## Ga3AlN2As2 (P3m1), at 7.5 GPa
DFT (PBE) results
lattice constant a: 3.524 Å
lattice constant c: 11.91 Å
density: 5.367 g/cm³
mean distance to the nearest neighbour: 2.057 Å
shortest distance from N to its first shell of neighbours: 1.868 Å
longest distance from N to its first shell of neighbours: 2.096 Å

## ordered PtS0.5SeTe0.5 (Pm, #6), -2.4% biaxial strain in the (100) plane
PBE+D3(BJ) results
lattice constant a: 5.118 Å
lattice constant b: 3.700 Å
lattice constant c: 6.401 Å
density: 9.695 g/cm³
mean distance to the nearest neighbour: 2.474 Å
shortest distance from Pt to its first shell of neighbours: 2.376 Å

## TiO2 (Fd-3m, #227), at 1.5 GPa
DFT (PBE) results
lattice constant a: 8.359 Å
density: 1.816 g/cm³
mean distance to the nearest neighbour: 1.810 Å
shortest distance from O to its first shell of neighbours: 1.810 Å
longest distance from O to its first shell of neighbours: 1.810 Å
change in volume: -1.591 %
lab value: TiO2 (tetragonal) at ambient pressure: density 4.26 g/cm³ (colourless tetragonal form)

## PtOTe (P3m1, #156)
DFT (PBEsol) results
lattice constant a: 3.628 Å
lattice constant c: 4.204 Å
density: 11.73 g/cm³
mean distance to the nearest neighbour: 2.402 Å